compound; symmetry; system; functional; remark; surface energy per unit area [J m⁻²]; experimental value
Hg8Cd3CrTe12; P1; (100) surface; r²SCAN+rVV10; -; 0.34; -
La2Al7 intermetallic; P-3m1, #164; (10-11) facet; r²SCAN; -; 1.03; -
lanthanum nickel silicide La3Ni4Si4; Immm, #71; (017) facet, non-spin-polarized; r²SCAN; -; 1.17; -
Cu2Ga2Te3S; C2, #5; (11-1) facet; r²SCAN+rVV10; -; 0.50; -
hcp zinc; P6_3/mmc, #194; (10-10) facet; r²SCAN; -; 0.79; Zn (hcp, P63/mmc): mean surface energy = 0.8 J/m²
scandium nickel silicide Sc2NiSi; P2_1/m, #11; (100) facet, non-spin-polarized; r²SCAN+rVV10; -; 1.30; -
YZr3N; Pm-3m; (100) surface; r²SCAN; -; 1.34; -
barium metaniobate (BaNb2O6); Pmma, #51; (001) facet; r²SCAN; perhaps lowered by a distortion; 0.84; -